{"formula": "orthorhombic Sn₂CAs₄", "sg": "Aea2", "xc": "r2SCAN", "heat of formation [eV/atom]": 0.4}
{"formula": "orthorhombic HfTiNiSi₃", "sg": "Amm2", "xc": "MACE-MPA-0 (machine-learned potential)", "heat of formation [eV/atom]": -0.5}